{"compound": "N vacancy near the Si3N4/Al0.25Ga0.75N interface, polar faces of Al0.25Ga0.75N", "system": "1.2 Å into the amorphous Si3N4 from interface 1, the metal face, (0001), of Al0.25Ga0.75N against Si3N4, at a site bonded to 1 Ga + 2 Si", "method": "HSE06", "remark": "one site in one model", "net spin moment, q = 0 [μB]": 1, "minimum cross-vacancy Si-Ga distance, q = 0 [angstrom]": 2.56, "Hirshfeld spin population of the most spin-polarized atom, Si, charge state 0 [μB]": 0.29}
{"compound": "CoAl", "space_group": "#221", "system": "freestanding (100) thin film (t = 0.71 nm), 5 atomic planes thick, aluminum outermost on each side", "method": "RPBE on rescaled PBEsol geometries", "highest atom-resolved magnetic moment [μB]": 0.60, "lowest signed atom-resolved magnetic moment (positive along the largest moment) [μB]": -0.01, "net magnetic moment per 5-atom cell (sum of atomic moments) [μB]": 1.21}